## GaAs(110), with one OH on each top Ga and one H on each top As, etch step *Ga + *OH + HF(g) + HF(g) → *Ga-F + HF(g) + H2O(g) (HF turning OH into H2O, with a second HF as the proton's relay), in-plane supercell area: 1.35 nm2
RPBE//r2SCAN+rVV10 results
remark: not checked against measurements; the surface is metastable, as it has a lower form
reaction barrier with respect to the adsorbed reactant: 0.40 eV
TS energy relative to separated reactants: -0.42 eV
reverse activation energy from the adsorbed products: 0.18 eV
overall activation barrier including product desorption (maximum energy increase from any state to a subsequent one): 0.40 eV

## non-crystalline InGaZnO<sub>4</sub> formed by cooling at 3 kelvin per picosecond, Ga atom (bonded to 5 O; 3.36 Å from the defect) at an O vacancy (charge +2; the missing O was bonded to 1 In, 1 Ga and 2 Zn; nearest metals Zn at 2.1 Å, Zn at 2.3 Å, In at 2.5 Å, Zn at 3.0 Å and Ga at 3.1 Å)
HSE06 on r2SCAN geometries results
remark: such values missed their lab check; a learned potential made the glass; includes a lasting rearrangement of the glass
C_Q(⁷¹Ga): -6.6 MHz

## the reaction Ti(N(CH3)2)2(NH3)(Cp)* → Ti(N(CH3)2)2(Cp)* + NH3* on N/Ti-terminated TiN(100)
optB88-vdW//rev-vdW-DF2 results
remark: the same calculation in rev-vdW-DF2 missed its lab check
E<sub>TS</sub> − E<sub>IS</sub>, with the adsorbed reactant as initial state: 0.08 eV

## silicon (Si), platinum–aluminum complex (Pt<sub>Si</sub>–Al<sub>Si</sub>), charge state 0, total spin 1/2, approximate point group C1
r2SCAN on HSE06 geometries results
summed spin population Σρ(Al): 0.02 electrons
summed spin population Σρ(Pt): 0.18 electrons
summed spin population Σρ(Si): 0.80 electrons

## the reaction (Cp)* → cyclo[CCHCHCHCH]* + H* on Al/Co-terminated CoAl(110)
rev-vdW-DF2 results
C-H separation at the saddle point for the dissociating bond: 1.69 angstrom
imaginary frequency of the transition state (magnitude, rigid slab): 734 cm^-1
q<sub>ads</sub>(TS), net Bader charge: -0.95 e
ZPE(TS) − ZPE(reactant state): -0.15 eV

## gas-phase ion-pair dissociation e⁻ + SeO(OH)<sub>2</sub> → Se(OH)<sub>2</sub>⁺ + O⁻ + e⁻
CCSD(T)//ωB97X-D3(BJ) results
remark: not checked against measurements
thermochemical threshold E<sub>th</sub>(0 K): 11.57 eV

## bond cleavage in isolated ClF⁻ to give Cl + F⁻
ωB97M-V//ωB97X-D3(BJ) results
remark: not checked against measurements
dissociation energy at 0 K: 1.67 eV

## Y-substituted Pbca Hf<sub>0.5</sub>Zr<sub>0.5</sub>O<sub>2</sub> (antipolar orthorhombic), Y/(all cations) = 6.25%, compensating O vacancy site fraction = 1.56%, coherent with the (111) plane of the polar phase at -3% biaxial strain, in its own most stable orientation, one SQS supercell (Hf<sub>15</sub>Zr<sub>15</sub>Y<sub>2</sub>O<sub>63</sub>)
r2SCAN+rVV10 results
effective coordination number around Y: 6.4
average bond length of Y: 2.226 angstrom
effective coordination number around Hf: 6.7
average bond length of Hf: 2.111 angstrom
effective coordination number around Zr: 6.7
average bond length of Zr: 2.123 angstrom

## reaction Ni(tmeda)Cl* → Ni(tmeda)* + Cl* on Al/Ni-terminated NiAl(110), tmeda: tetramethylethylenediamine
optB88-vdW//rev-vdW-DF2 results
remark: the same calculation in rev-vdW-DF2 missed its lab check; no saddle, as the path falls straight to the products
E<sub>a</sub> along the proposed path (from the adsorbed reactant): 0.17 eV

## LaMgCu2 (P63/mmc), r2SCAN structure
PBEsol + Boltzmann transport with a constant mean free path results
remark: the same calculation in r2SCAN missed its lab check; so anisotropic that a polycrystal's value can lie far from the mean
initial slope dρ_H/dB of the ordinary Hall resistivity for B ∥ a at 295 K (negative if electron-like): 2.42 ×10⁻¹⁰ m³/C
295 K low-field ordinary Hall coefficient (B along c, electrons negative, holes positive): 0.828 ×10⁻¹⁰ m³/C
295 K ordinary Hall coeff. (low field, avg. over directions, − for electrons, + for holes): 1.89 ×10⁻¹⁰ m³/C

## dissociation of adsorbed CH<sub>3</sub>C(C)C(CH<sub>3</sub>)CHO into adsorbed CH<sub>3</sub>C(C)C(CH<sub>3</sub>)CO and H on Ru(10-15)
harmonic transition-state theory on r2SCAN+rVV10//rev-vdW-DF2 results
remark: the same calculation in rev-vdW-DF2 missed its lab check on barriers
log10 of the forward rate constant in s⁻¹ at 200 °C: 8.0
log10 of the forward rate constant in s⁻¹ at 300 °C: 8.9
log10 of the forward rate constant in s⁻¹ at 400 °C: 9.6
log10 of the reverse reaction rate per site in s⁻¹ at unit coverages and 300 °C: 3.4

## calcium- and tantalum-codoped wurtzite AlN, with 16.7% and 8.33% of cation sites occupied, respectively, zero stress, one Al<sub>36</sub>Ca<sub>8</sub>Ta<sub>4</sub>N<sub>48</sub> special quasirandom structure (SQS)
HSE06 results
remark: this method missed its lab check
calculated band gap E<sub>g</sub> (counting any defect levels): 2.9 eV

## the gas-phase reaction SiBr3Cl → SiBr2Cl + Br
a collision-limit estimate on ωB97M-V//PBE0-D3(BJ) with Lindemann falloff results
remark: not checked against measurements
log k upper limit (base 10, k in s⁻¹) at 300 °C and 100 Pa N<sub>2</sub>: -17.1

## rock-salt MgO with 1 Be for Mg in 16 formula units, (001) film at -2% biaxial strain, space group Cm, pseudocubic axes a ≤ b
LDA results
remark: the same calculation in PBEsol on the r2SCAN+rVV10 structure missed its lab check
optical relative permittivity parallel to a: 3.09
high-frequency dielectric constant along b: 3.09
optical permittivity ε<sub>∞</sub> along c: 3.15

## gas-phase electron-impact dissociative ionization (CF<sub>3</sub>)<sub>2</sub>CHOH + e⁻ → H⁺ + CF<sub>3</sub>CH(O)CF<sub>3</sub> + 2e⁻, parent molecule: hexafluoroisopropanol
ωB97M-V//ωB97X-D3(BJ) results
thermochemical threshold E<sub>th</sub>(0 K): 18.08 eV

## hydroxylated α-Al<sub>2</sub>O<sub>3</sub> substrate, (0001) face, bridging OH site density 15.3 nm⁻², reaction O-H* + AlH3(NEtMe2) → O-AlH2(NEtMe2)* + H2 (first ligand exchange), 1.37 nm² simulation cell
transition-state theory on r2SCAN+rVV10 results
remark: this method missed its lab check on barriers
lg(k/s⁻¹), adsorbed state → TS, at 100 °C: 5.0
lg(k/s⁻¹), adsorbed state → TS, at 200 °C: 6.6
lg(k/s⁻¹), adsorbed state → TS, at 300 °C: 7.7
lg(k/s⁻¹), adsorbed state → TS, at 400 °C: 8.4

## bare Mo(110), reaction Ru(EtCp)2 → C14H17Ru* + H* (by C-H scission; Ru(EtCp)2 = bis(ethylcyclopentadienyl)ruthenium) at a full inhibitor layer of butanal (bound by butanal → C4H7O* + ½ H2; 5.9 per nm²), 1.54 nm² cell
optB88-vdW//r2SCAN+rVV10 results
remark: not checked against measurements; a higher saddle may lie on the way; the inhibitors move aside, over an unknown barrier
TS energy relative to separated reactants: 2.44 eV
energy barrier with respect to the adsorbed state: 3.22 eV
ΔE‡ shift of the TS level by the inhibitor (inhibited − uninhibited, best site on each): 4.93 eV

## Cu<sub>2</sub>O(100) with bridging OH at an areal density of 5.6/nm², standing in for copper's native oxide, tetrakis(dimethylamido)hafnium adsorbed on a full inhibitor layer of bis(dimethylamino)dimethylsilane (bound by SiMe2(NMe2)2 + H* → SiC4H12N* + C2H7N; 1.4 per nm²), 1.43 nm² slab cell, gas phase at 10 Pa
transition-state theory on optB88-vdW//r2SCAN+rVV10 results
remark: not checked against measurements; with estimated vibrations
log10 θ<sub>eq</sub> of the intact molecule at 250 °C, neglecting reactions: -5.2

## alpha-quartz silica, oxygen–tin complex (O<sub>i</sub>–Sn<sub>Si</sub>), charge +1, spin 1/2, about C1 symmetry, nucleus: Si with 4 O at 1.58 to 1.74 Å, 2.32 Å from the atom with the most spin
PBEsol on HSE06 geometries results
local spin population from Voronoi analysis: 0.002 electrons

## lanthanum-doped Hf<sub>0.5</sub>Zr<sub>0.5</sub>O<sub>2</sub> in the polar Pca2_1 phase, La on 6.25% of cation sites with compensating V_O on 1.56% of O sites, fully relaxed (zero stress), one Hf<sub>15</sub>Zr<sub>15</sub>La<sub>2</sub>O<sub>63</sub> SQS realization, single ferroelectric domain, Voigt axes 1 ∥ long lattice vector and 3 ∥ P counted from fluorite
r2SCAN+rVV10 results
remark: not checked against measurements
33 component of the piezoelectric strain tensor d: -2.6 pm/V
31 component of the piezoelectric strain tensor d: -2.5 pm/V
32 component of the piezoelectric strain tensor d: -3.0 pm/V
15 component of the piezoelectric strain tensor d: -3.6 pm/V
24 component of the piezoelectric strain tensor d: 7.2 pm/V
effective piezoelectric coefficient d33,f of a clamped film along c: -4.36 pm/V

## amorphous CaMgSi2O6, reaction Si-O + H2O → Si-OH + H-O of one molecule with one Si-O bond, at one 1.62 Å bond picked as typical, with the attacked Si bonded to 4 O, and the leaving O to 1 Si and 2 Ca at angles of 94° and 108° to the bond
r2SCAN+rVV10 results
remark: not checked against measurements; a learned potential made the glass; other bonds change too; the search is unsure in glasses with a metal
E(pre-reaction complex) − E(empty glass) − E(free molecule): -0.08 eV

## amorphous 1:2:1 indium-gallium-zinc oxide, In atom (bonded to 6 O; 3.76 Å from the defect) at an O vacancy holding one H (charge +1; as H on metal; the missing O was bonded to 3 Ga; nearest metals Ga at 1.9 Å, Ga at 2.3 Å, Ga at 2.3 Å, Zn at 2.5 Å and Ga at 3.4 Å)
HSE06 on r2SCAN geometries results
remark: such values missed their lab check, which had only other elements; a learned potential made the glass
¹¹⁵In quadrupolar coupling constant C_Q: 211 MHz

## gas-phase reaction VO(NMe2)3 → V(O)H(NMe2)2 + MeN=CH2
transition-state theory on r2SCAN-D4//PBE0-D3(BJ) results
remark: not checked against measurements
log10 of the first-order rate coefficient at the high-pressure limit, in s⁻¹, at 200 °C: -9.8
log10 of the first-order rate coefficient at the high-pressure limit, in s⁻¹, at 300 °C: -5.8
log10 of the first-order rate coefficient at the high-pressure limit, in s⁻¹, at 400 °C: -2.9

## Ru interstitial in amorphous SiBCN with an H content of 8%, charge: +1, configurational average over supercells
PBEsol on r2SCAN geometries results
remark: not checked against measurements; the glass is a bond-switching model; the guest binds to a flaw of the glass in some cells; charge or spin leaves the guest in some cells; an electronic state is unsure
E<sub>m</sub> for migration 10 Å away from the lowest-energy site: 3.83 eV